Computed values

CaH4CdO4 in P2/m, no. 10 was studied in PBE+D3(BJ), where its enthalpy of formation equals -1.52 eV/atom.